Calculations on Co(Hf) in melt-quenched amorphous Hf33.33O66.67 (mean over sites) with HSE06 (remark: this method missed its lab check; a learned potential made the glass; only 2 of 6 sites gave a value) yield a vertical CTL (-1 → 0) vs. VBM of 0.14 eV and a vertical transition level (-1 → 0), depth below the conduction band minimum of 5.56 eV.
Calculations on Ni(i) in melt-quenched amorphous La40O60 (mean over sites) with HSE06 (remark: this method missed its lab check; a learned potential made the glass; often inside a band) yield a vertical CTL (+2 → +3) vs. VBM of -0.10 eV and a vertical transition level (+2 → +3), depth below the conduction band minimum of 4.87 eV.
With HSE06, we obtain for Pd(Ti) in melt-quenched amorphous Ti33.33O66.67 (mean over sites) (remark: this method missed its lab check; a learned potential made the glass) a vertical CTL (-4 → -3) vs. VBM of 2.78 eV and a vertical transition level (-4 → -3), depth below the conduction band minimum of 1.46 eV.
Calculations on Mn(Sn) in melt-quenched amorphous Zn20Sn20O60 (mean over sites) with HSE06 (remark: this method missed its lab check; a learned potential made the glass; only 1 of 6 sites gave a value) yield a vertical CTL (0 → +1) vs. VBM of -0.28 eV and a vertical transition level (0 → +1), depth below the conduction band minimum of 2.72 eV.
With HSE06, we obtain for Cr on Hf's site in amorphous HfSiO4 (mean over sites) (remark: this method missed its lab check; a learned potential made the glass; only 1 of 6 sites gave a value) a vertical CTL (+1 → +2) vs. VBM of -0.63 eV and a vertical transition level (+1 → +2), depth below the conduction band minimum of 6.67 eV.
Calculations on Cr on Al's site in amorphous Zr2Al2O7 (mean over sites) with HSE06 (remark: this method missed its lab check; a learned potential made the glass; only 1 of 6 sites gave a value) yield a vertical CTL (+2 → +3) vs. VBM of -0.41 eV and a vertical transition level (+2 → +3), depth below the conduction band minimum of 5.58 eV.
With HSE06, we obtain for Ni(Si) in melt-quenched amorphous Si36.36N18.18O45.45 (mean over sites) (remark: this method missed its lab check in oxides; a learned potential made the glass; HSE06 spreads holes too much in silica; only 1 of 6 sites gave a value) a vertical CTL (+1 → 0) vs. VBM of 0.62 eV and a vertical transition level (+1 → 0), depth below the conduction band minimum of 4.70 eV.
With HSE06, we obtain for Se on Al's site in amorphous LaAlO3 (mean over sites) (remark: this method missed its lab check; a learned potential made the glass) a vertical CTL (0 → +1) vs. VBM of 0.65 eV and a vertical transition level (0 → +1), depth below the conduction band minimum of 4.62 eV.
Calculations on Al(i) in melt-quenched amorphous Sr20Ti20O60 (mean over sites) with HSE06 (remark: this method missed its lab check; a learned potential made the glass; only 1 of 6 sites gave a value) yield a vertical CTL (+3 → +2) vs. VBM of 4.14 eV, a vertical transition level (+3 → +2), depth below the conduction band minimum of 0.86 eV, a vertical CTL (+1 → +2) vs. VBM of 1.56 eV and a vertical transition level (+1 → +2), depth below the conduction band minimum of 3.07 eV.
With HSE06, we obtain for Cr(Al) in melt-quenched amorphous Al40O60 (mean over sites) (remark: this method missed its lab check; a learned potential made the glass) a vertical CTL (+2 → +1) vs. VBM of 1.75 eV, a vertical transition level (+2 → +1), depth below the conduction band minimum of 3.70 eV, a vertical CTL (+1 → 0) vs. VBM of 2.94 eV, a vertical transition level (+1 → 0), depth below the conduction band minimum of 2.52 eV, a vertical CTL (-1 → 0) vs. VBM of 2.38 eV and a vertical transition level (-1 → 0), depth below the conduction band minimum of 3.09 eV.
Calculations on Co(Si) in melt-quenched amorphous Si42.86N57.14 (at.%) (mean over sites) with HSE06 (remark: this method missed its lab check in oxides; a learned potential made the glass; only 2 of 6 sites gave a value) yield a vertical CTL (-2 → -3) vs. VBM of 5.07 eV and a vertical transition level (-2 → -3), depth below the conduction band minimum of -0.77 eV.
With HSE06, we obtain for Pt(i) in melt-quenched amorphous Zr33.33O66.67 (mean over sites) (remark: this method missed its lab check; a learned potential made the glass) a vertical CTL (+1 → +2) vs. VBM of 1.06 eV, a vertical transition level (+1 → +2), depth below the conduction band minimum of 4.15 eV, a vertical CTL (+1 → 0) vs. VBM of 3.58 eV, a vertical transition level (+1 → 0), depth below the conduction band minimum of 1.63 eV, a vertical CTL (0 → +1) vs. VBM of 1.11 eV and a vertical transition level (0 → +1), depth below the conduction band minimum of 4.10 eV.
Calculations on Ag(i) in melt-quenched amorphous Al42.86N14.29O42.86 (mean over sites) with HSE06 (remark: this method missed its lab check in oxides; a learned potential made the glass; only 2 of 6 sites gave a value) yield a vertical CTL (+1 → 0) vs. VBM of 4.61 eV and a vertical transition level (+1 → 0), depth below the conduction band minimum of 0.14 eV.
With HSE06, we obtain for Cu(Al) in melt-quenched amorphous Al25Hf12.5O62.5 (mean over sites) (remark: this method missed its lab check; a learned potential made the glass) a vertical CTL (-2 → -1) vs. VBM of 2.36 eV and a vertical transition level (-2 → -1), depth below the conduction band minimum of 3.38 eV.
Calculations on Ag(i) in melt-quenched amorphous Ta28.57O71.43 (mean over sites) with HSE06 (remark: this method missed its lab check; a learned potential made the glass; only 2 of 6 sites gave a value) yield a vertical CTL (0 → +1) vs. VBM of 2.96 eV, a vertical transition level (0 → +1), depth below the conduction band minimum of 1.96 eV, a vertical CTL (0 → -1) vs. VBM of 5.06 eV, a vertical transition level (0 → -1), depth below the conduction band minimum of -0.14 eV, a vertical CTL (-1 → 0) vs. VBM of 2.65 eV and a vertical transition level (-1 → 0), depth below the conduction band minimum of 2.27 eV.
With HSE06, we obtain for Ir(Al) in melt-quenched amorphous Al50N50 (mean over sites) (remark: this method missed its lab check in oxides; a learned potential made the glass) a vertical CTL (0 → -1) vs. VBM of 3.28 eV, a vertical transition level (0 → -1), depth below the conduction band minimum of 0.24 eV, a vertical CTL (-1 → 0) vs. VBM of 0.80 eV, a vertical transition level (-1 → 0), depth below the conduction band minimum of 2.72 eV, a vertical CTL (-1 → -2) vs. VBM of 3.31 eV and a vertical transition level (-1 → -2), depth below the conduction band minimum of 0.21 eV.
Calculations on C(O) in melt-quenched amorphous Ge33.33O66.67 (mean over sites) with HSE06 (remark: this method missed its lab check; a learned potential made the glass; only 1 of 6 sites gave a value) yield a vertical CTL (0 → -1) vs. VBM of 4.93 eV and a vertical transition level (0 → -1), depth below the conduction band minimum of 0.23 eV.
With HSE06, we obtain for Pd(Si) in melt-quenched amorphous Si40N40O20 (mean over sites) (remark: this method missed its lab check in oxides; a learned potential made the glass; only 3 of 6 sites gave a value) a vertical CTL (0 → +1) vs. VBM of -0.16 eV.
With HSE06, we obtain for Zn(Si) in melt-quenched amorphous Si33.33O66.67 (mean over sites) (remark: this method missed its lab check; a learned potential made the glass; HSE06 spreads holes too much in silica; often inside a band) a vertical CTL (0 → -1) vs. VBM of 7.99 eV and a vertical transition level (0 → -1), depth below the conduction band minimum of -0.50 eV.